Simulation summary

Compound; Space group; System; Functional; Remark; Result
amorphous In-Ga-Zn oxide (In:Ga:Zn = 1:4:1); -; "O atom (bonded to 1 In and 2 Ga; 2.52 Å from the defect) (the higher in coupling of 2 such) at an O vacancy holding one H (charge -1; as H on metal; the missing O was bonded to 1 In and 2 Ga; nearest metals Ga at 1.8 Å, Ga at 2.0 Å, In at 2.5 Å, Zn at 3.3 Å and Ga at 3.4 Å)"; LAK on r²SCAN geometries; "such values missed their lab check; a learned potential made the glass; it may ionize in a larger cell; metals trap two of the electrons, and in HSE06 such forms are almost never as stable as charge +1"; ¹⁷O NMR quadrupolar coupling parameter C_Q 4.70 MHz
hydroxylated (101) surface of α-cristobalite SiO2, 4.9 OH nm⁻², all single silanols; -; "reaction O-Sc(C5H5)2* + O3 → O-Sc(C5H5)(C5H5O3)* (oxidant's insertion; following O-H* + ScCp3 → O-Sc(C5H5)2* + CpH; the grafted Sc is bonded to one O and one OH of the surface), 1.63 nm² cell"; HSE06-D3(BJ)//r²SCAN+rVV10; "not checked against measurements; its electronic state is in doubt; one determinant describes ozone poorly"; E_a from the adsorbed state 0.21 eV
InN(000-1) with adsorbed H; -; reaction H* + H* → H2(g) (recombinative desorption) at two neighbouring top atoms (N-H and N-H), H on three top atoms in four, 1.30 nm² cell; rev-vdW-DF2//r²SCAN+rVV10; not checked against measurements; ΔE_rxn (separated products) 4.71 eV
HCOOH* → COOH* + H* over Mo(110) carrying 1.1 PhMe/nm²; -; 1.75 nm² cell; RPBE//rev-vdW-DF2; the barrier may be too high, as the path starts above the reactants' lowest state; "forward activation barrier from the adsorbed reactant 0.22 eV; reverse reaction barrier with respect to separately adsorbed products 0.74 eV"
6-atom Re cluster on the bare m-HfO2(-111) surface; -; lowest form found, unreacted with the surface; HSE06+D3(BJ)//r²SCAN+rVV10; "the same calculation in r2SCAN+rVV10 missed its lab check; rests on an intact structure that is metastable against reacting with the surface"; "energy gain per atom on clustering of isolated adatoms (positive if clustering is favorable) 2.92 eV; fragmentation energy into adsorbed clusters of 4 and 2 atoms 4.15 eV"
CoCp2 adsorbed on bare In0.5Ga0.5As(110); -; coverage 0.69 per nm², intact; rev-vdW-DF2//r²SCAN+rVV10; "the same calculation in r2SCAN+rVV10 missed its lab check; the alloy is an ordered stand-in"; adsorption energy, negative when adsorption is favourable -0.90 eV
O abstraction from HCHO* forming CH2* and O* on Rh(111) functionalized with 1.9 acac per nm²; -; 1.57 nm² cell, acac: acetylacetonate; harmonic transition-state theory on optB88-vdW//rev-vdW-DF2; the same calculation in rev-vdW-DF2 missed its lab check on clean surfaces' barriers; "lg(k_fwd/s⁻¹) at 200 °C 2.2; lg(k_fwd/s⁻¹) at 300 °C 4.1; lg(k_fwd/s⁻¹) at 400 °C 5.5; log10(k_rev/s⁻¹) at 300 °C, per site at unit coverages 2.7"
Si0.5Ge0.5(100)-(2×1), with one H on each dimer atom; -; etch step (*Ge)2(*SiH)GeH + I(g) → (*Ge)2(*SiH)Ge• + HI(g) (I• taking H), 1.22 nm² cell; HSE06-D3(BJ)//r²SCAN+rVV10 with a ωB97M-V cluster correction; "not checked against measurements; one random arrangement of the alloy; without the halogen atom's spin-orbit coupling"; initial-state adsorption energy E_ads (negative values indicate binding) -0.35 eV
monoclinic ZrO2; P21/c; Se on O's site, on the O site with 3 Zr neighbours at a mean 2.09 Å, net spin 0 μB at charge +8 and 1 μB at charge +7; r²SCAN; "it has rearranged away from the named sites; one charge is never the lowest (negative U); an unsure charge correction; this method missed its lab check"; "E(8+/7+) - E_VBM 0.13 eV; E_CBM - E(8+/7+) 4.02 eV"
solid Fe(C5H6ClO2)3 (C5H6ClO2 has SMILES CC(=O)C(Cl)=C(C)[O-]); -; molecular crystal, space group C2/c, 2 formula units per primitive cell; r²SCAN-D4//rev-vdW-DF2; the same calculation in rev-vdW-DF2 missed its lab check on differences between like compounds; "magnitude of the static lattice energy (vibrations neglected) 140.5 kJ/mol; estimated sublimation enthalpy ΔH_sub at 298 K (static ΔE_sub − 2RT) 135.6 kJ/mol; D4 dispersion contribution to the static sublimation energy 88.4 kJ/mol"
cubic dysprosium(III) oxide; -; copper at the dysprosium position, at the 8a Wyckoff position, CN = 6 (O), d_avg = 2.28 Å, Δμi = 0 for all exchanged species, referenced to the pure elements; rev-vdW-DF2 with HSE06 band edges; "the guest's 4f shell is frozen; not checked against measurements"; "formation energy with the Fermi level at midgap 8.80 eV; stable charge state q at midgap E_F -1 e"
otherwise bare InAs(110); -; "reaction Al(CH3)2* → AlCH3* + CH3* (decomposition of an adsorbed fragment; the group's CH3 moves to a surface In atom that is bonded to its site, and its Al atom bonds to a surface As atom that is two bonds from its site) at two bonded surface atoms (In-CH3 and As-Al(CH3)2), 1.57 nm² cell"; transition-state theory on ωB97M-V//r²SCAN+rVV10; "r2SCAN+rVV10 missed its lab check on barriers; the surface rearranged as it relaxed; this method's largest rise lies between other states"; "log10 of the rate constant in s⁻¹ from the start of the path at 400 °C 6.1; log10 of the rate constant in s⁻¹ from the start of the path at 550 °C 7.3; log10 of the rate constant in s⁻¹ from the start of the path at 700 °C 8.1"
gas-phase oxidative addition of SiH2Cl2 to Ir(Me-amd)(CO)2, giving Ir(Me-amd)(SiH2Cl)Cl(CO)2; -; Me-amd: N,N'-dimethylacetamidinate; ωB97X-D3(BJ); the path may end in a higher isomer of the product; Hirshfeld charge of the iridium atom in the product 0.18 e
amorphous InGaZnO_x (In/Ga/Zn molar ratio 1/2/1); -; "O atom (bonded to 2 In and 2 Ga; to 1 In and 2 Ga without the defect; 3.38 Å from the defect) at an O vacancy (charge +2; the missing O was bonded to 1 In, 1 Ga and 1 Zn; nearest metals Ga at 1.9 Å, Zn at 2.1 Å, In at 3.0 Å, In at 3.1 Å and In at 3.4 Å)"; HSE06 on r²SCAN geometries; "such values missed their lab check; a learned potential made the glass; the structure isn't a minimum in HSE06; includes a lasting rearrangement of the glass"; ¹⁷O NMR quadrupolar coupling parameter C_Q 3.22 MHz
4H-carborundum; -; Si-site vanadium neighboring Si-site Ge, 4H polytype, charge 0, spin 1/2, on the hexagonal site of Si and the quasi-cubic site of Si, about Cs symmetry, nucleus: Si with 4 C at 1.86 to 1.90 Å, 3.15 Å from the atom with the most spin, mean of 2 alike; PBEsol on HSE06 geometries; -; site spin magnetisation (Voronoi-cell integration) 0.010 electrons
hexagonal lanthanum(III) oxide; P-3m1, #164; (Y_{La} + Hf_{La}) complex, charge 0, spin 1/2, about C1 symmetry, nucleus: La with 7 O at 2.34 to 2.75 Å, 3.85 Å from the atom with the most spin; DD-PBE0 on HSE06 geometries; -; site spin magnetisation (Voronoi-cell integration) 0.005 electrons
gallium(III) nitride; -; (Fe_{Ga} + F_{N}) complex, charge +2, spin 5/2, about Cs symmetry, nucleus: Fe with 3 N at 1.91 to 1.92 Å and 1 F at 2.10 Å, part of the defect and with the most spin; PBEsol on HSE06 geometries; "transition-metal guests' couplings missed their lab check; the orbital term is left out, and may be large"; "isotropic component of the ⁵⁷Fe A tensor -2.54 MHz; anisotropic ⁵⁷Fe hyperfine coupling constant b (A∥ = a + 2b) -0.17 MHz"
tin(IV) sulfide; P-3m1, #164; 1T polytype, in tension along [2-1-10], other stresses relaxed; rev-vdW-DF2; "not checked against measurements; in r2SCAN+rVV10 an instability sets in before the peak"; engineering tensile strain at peak stress 27.5 %
Aurivillius-phase SrBi2Ta2O9; Cmc21; Ag on Bi's site; r²SCAN; -; "QTAIM charge of the Ag atom with the defect in the +3 charge state 1.20 e; QTAIM charge of the Ag atom with the defect in the +2 charge state 1.18 e; QTAIM charge of the Ag atom with the defect in the 0 charge state 1.21 e; QTAIM charge of the Ag atom with the defect in the -2 charge state 0.71 e"
aluminium nitride; -; Os_{Al} defect, charge -1, spin 1, about C3v symmetry; HSE; -; "total aluminum spin population 0.20 electrons; total nitrogen spin population 0.46 electrons; total osmium spin population 1.34 electrons"
unsupported (101) nanosheet comprising 6 cationic layers of t-ZrO2 (P42/nmc); -; indexed on a 3.6 × 3.6 × 5.2 Å cell, bare, doped with 1 Ta for Zr and 1 N for O per 45 Å² cell, dopants in the second cation layer; PBEsol on r²SCAN+rVV10 geometries; not checked against measurements; "solution energy for uptake of monoclinic TaON and release of monoclinic ZrO2 0.492 eV per Ta; doping-induced change in the vacuum level difference (dopant-side surface minus opposite surface) -0.75 eV"
amorphous InGaZnO_x (In/Ga/Zn molar ratio 2/3/1); -; "O atom (bonded to 2 In and 1 Ga; 3.55 Å from the defect) at an O vacancy holding one H (charge +1; as H on metal; the missing O was bonded to 2 In and 2 Ga; nearest metals Ga at 1.9 Å, Ga at 2.2 Å, In at 2.4 Å, In at 2.4 Å and Zn at 3.5 Å)"; HSE06 on r²SCAN geometries; "such values missed their lab check; a learned potential made the glass"; ¹⁷O NMR quadrupolar coupling parameter C_Q 4.75 MHz
hydroxylated rutile SnO2(110), with 4.7 terminal OH and 4.7 bridging OH per nm²; -; etch step *Sn + *OH + HCl(g) + H2O(g) → *Sn-Cl + H2O(g) + H2O(g) (HCl turning OH into H2O, with H2O as the proton's relay), 1.29 nm² cell; r²SCAN+rVV10; "not checked against measurements; a barrierless path may exist; sensitive to the slab's thickness"; "energy of the transition state with respect to the infinitely separated reactants -0.55 eV; ΔE‡_rev (adsorbed products → TS) 0.89 eV; largest forward energy span between any two states of the reaction profile, including desorption 1.07 eV"
the reaction ZrBr4* → ZrBr3* + Br* on Al-terminated D023-ZrAl3(110); -; -; RPBE//rev-vdW-DF2; this method puts whole depositions too far uphill; Δ_rE for separately adsorbed species 0.18 eV